Simulation summary

Calculations on an F atom (bonded to Si, and to Ga of the surface; F-Si 1.76 Å, F-surface Ga 2.04 Å) of intact adsorbed SiF4 on bare GaN(10-10) surface (coverage 1.01 per nm²) with HSE06 ΔSCF on r2SCAN+rVV10 geometries (remark: not checked against measurements; partly dissociated, with a bond stretched by over 18%) yield a core-level F 1s binding-energy shift (relative to F bonded to Si in gaseous SiF4) of -3.46 eV. With r2SCAN+rVV10, we obtain for a surface Mo atom (bonded to 10 Mo, and to I and Ti of the adsorbate; 0.1 Å above the adsorbate-free surface's top heavy atom; one of 2 alike) beside intact adsorbed TiI4 on pristine Mo(110) (coverage 0.89 per nm²) (remark: partly dissociated, with a bond stretched by over 18%; at best metastable, as a reacted form is lower) a shortest bond length Mo-Mo of 2.67 Å, a longest bond length Mo-Mo of 3.20 Å, a bond length Mo-I (to the adsorbate) of 2.89 Å and a bond length Mo-Ti (to the adsorbate) of 3.26 Å. Calculations on CH3CH2O on Ru(0001) precovered with C6H10 (2,3-dimethylbutadiene) at 1.3 per nm² (1.59 nm² cell, dmbd: 2,3-dimethylbutadiene) with optB88-vdW//rev-vdW-DF2 (remark: the same calculation in rev-vdW-DF2 missed its lab check on clean surfaces; the clean surface's cell may differ in width) yield a change in adsorption energy from the clean surface (positive if weaker) of 0.10 eV. With r2SCAN+rVV10, we obtain for a surface Ni atom (bonded to 9 Ni, and to Cl of the adsorbate; level with the adsorbate-free surface's top heavy atom; one of 3 alike) beside the adsorbed product of the step MoO2Cl2 → MoO2Cl* + Cl* on pristine Ni(111) (coverage 1.20 per nm²) (remark: the product may have lower forms) a shortest bond length Ni-Ni of 2.40 Å, a longest bond length Ni-Ni of 2.52 Å and a bond length Ni-Cl (to the adsorbate) of 2.30 Å.